When alpha-bismuth(III) oxide is calculated with the study of doping limits (r2SCAN+rVV10, against HSE06's band edges), the p-type doping limit relative to the valence band maximum is 0.70 eV and the E_CBM − E_pin for n-type doping is 0.63 eV.